Calculated properties

NbVAl6 (P4/mmm), W substituting for V, 1 in 4
functional: r²SCAN+SOC
electronic density of states near the Fermi level (within about 0.4 eV): 0.180 states/eV per atom

In7GaP8 (Cm), Ge at the P position (site 5 of 8), 1 of 16 replaced
functional: HSE
substitution energy E_sub: 1.77 eV